[PBEsol+DMFT] Fe₄IrNiGe₂ (P4̄m2, no. 115): maximum dynamically screened moment of a d shell in the paramagnetic state = 2.405 μ_B, maximum short-time (τ = 0) d-shell moment = 2.647 μ_B